Calculated properties

When neutral Ge on the Co site in TiRuCoGe in F-43m, no. 216 (32 atoms per supercell) is calculated with PBEsol, the average DOS within approximately ±0.4 eV of the Fermi level is 0.586 states/eV per atom and the maximum spin magnetic moment on a single atom is 0.947 μ_B. We ran HISS on Ge6Si5C in Pm and found that its average DOS within approximately ±0.4 eV of the Fermi level is 0.015 states/eV per atom. When RhZn15 in P312 is calculated with HSE06, the average DOS within approximately ±0.4 eV of the Fermi level is 0.197 states/eV per atom. When a neutral O interstitial in IrRh8 in I4/mmm (27-atom cell) is calculated with PBEsol, the average DOS within approximately ±0.4 eV of the Fermi level is 1.234 states/eV per atom. We ran r2SCAN+SOC on a substitutional Y impurity at the Nb site (7-fold site) in Nb5Se4 in I4/m, no. 87 (1 of 15 replaced) and found that its average DOS within approximately ±0.4 eV of the Fermi level is 0.491 states/eV per atom. We ran r2SCAN on Ni substituting for Co in TaRuCoAl in F-43m (1 in 8) and found that its average DOS within approximately ±0.4 eV of the Fermi level is 0.377 states/eV per atom, its spin polarization ratio near the Fermi energy is 83.38 %, its net spin magnetisation per cell is 9 μ_B and its maximum spin magnetic moment on a single atom is 1.278 μ_B. We ran PBEsol on a substitutional Ir impurity at the Pt site in Pt2NiZn in I4/mmm, no. 139 (1 of 16 replaced) and found that its average DOS within approximately ±0.4 eV of the Fermi level is 0.920 states/eV per atom, its spin polarization ratio near the Fermi energy is -33.95 %, its net spin magnetisation per cell is 7.91 μ_B and its maximum spin magnetic moment on a single atom is 0.677 μ_B. We ran r2SCAN on a substitutional Co impurity at the Ru site in L12 NbRu3 (x_Co = 4.17%) and found that its average DOS within approximately ±0.4 eV of the Fermi level is 1.054 states/eV per atom. When a substitutional P impurity at the S site (site 3 of 5) in Hf4NbS10 in C2/m, no. 12 (1 of 30 replaced) is calculated with LDA (remark: doubtful: the cells may differ in a second way, such as a distortion that only some of them made, so their differences needn't come from the stated change), the average DOS within approximately ±0.4 eV of the Fermi level is 0.183 states/eV per atom. We ran HSE06 on Ca2RhIn3 in P63/mmc and found that its average DOS within approximately ±0.4 eV of the Fermi level is 0.415 states/eV per atom. We ran HSE06 on a substitutional Zn impurity at the Si site (next to 3 Co, 5 Sc and 1 Si) in Sc3Co2Si3 in Cmcm, no. 63 (1 of 18 replaced) and found that its average DOS within approximately ±0.4 eV of the Fermi level is 0.391 states/eV per atom. When La2Rh3ZnP4 in P-4m2, no. 115 is calculated with r2SCAN, the average DOS within approximately ±0.4 eV of the Fermi level is 0.351 states/eV per atom. When Cu8Ni4InSn3 in I4mm, no. 107 is calculated with SOGGA11, the average DOS within approximately ±0.4 eV of the Fermi level is 0.460 states/eV per atom. When N substituting for O (2-fold site) in IrCu2O5 in C2/c (1 in 30) is calculated with PBEsol, the average DOS within approximately ±0.4 eV of the Fermi level is 0.673 states/eV per atom. When a substitutional Rh impurity at the Co site (site 2 of 3) in Ir2Co5 in R-3m, no. 166 (x_Rh = 20%) is calculated with r2SCAN, the average DOS within approximately ±0.4 eV of the Fermi level is 1.017 states/eV per atom, the spin polarization ratio near the Fermi energy is -47.63 %, the net spin magnetisation per cell is 9.498 μ_B and the maximum spin magnetic moment on a single atom is 2.072 μ_B. We ran r2SCAN+SOC on Nb5Si3 in Fmmm, no. 69 and found that its average DOS within approximately ±0.4 eV of the Fermi level is 0.391 states/eV per atom. When a neutral Cr vacancy defect in ZrTaCr2O8 in Cmmm, no. 65 (24 atoms per supercell) is calculated with MGGAC, the average DOS within approximately ±0.4 eV of the Fermi level is 0.214 states/eV per atom, the spin polarization ratio near the Fermi energy is 98.69 %, the net spin magnetisation per cell is 4 μ_B and the maximum spin magnetic moment on a single atom is 2.446 μ_B. We ran PBEsol on a neutral Co vacancy defect (site 1 of 3) in Co3Ni5 in Pmm2, no. 25 (32 atoms per supercell) and found that its average DOS within approximately ±0.4 eV of the Fermi level is 1.245 states/eV per atom, its spin polarization ratio near the Fermi energy is -64.34 % and its maximum spin magnetic moment on a single atom is 1.779 μ_B. We ran optB88-vdW on Ti2InGa in P4/mmm and found that its average DOS within approximately ±0.4 eV of the Fermi level is 0.740 states/eV per atom. When AlInSb2 in Amm2 is calculated with SOGGA (remark: doubtful: the cells may differ in a second way, such as a distortion that only some of them made, so their differences needn't come from the stated change), the average DOS within approximately ±0.4 eV of the Fermi level is 0.395 states/eV per atom. We ran PBEsol on a neutral W vacancy (site 3 of 4) in W7MoN8 in P2 (32-atom cell) and found that its average DOS within approximately ±0.4 eV of the Fermi level is 0.433 states/eV per atom. We ran rev-vdW-DF2 on a substitutional Br impurity at the S site (site 2 of 3) in SnPtS3Te in P3m1, no. 156 (1 of 12 replaced) and found that its average DOS within approximately ±0.4 eV of the Fermi level is 0.434 states/eV per atom. We ran BEEF-vdW on a substitutional S impurity at the N site (3-fold site) in a sheet of W2N3 (1 of 21 replaced) and found that its average DOS within approximately ±0.4 eV of the Fermi level is 0.320 states/eV per atom. When a neutral Mg vacancy defect in MgPd5Te in P4/mmm, no. 123 (28 atoms per supercell) is calculated with HSE12, the average DOS within approximately ±0.4 eV of the Fermi level is 0.247 states/eV per atom.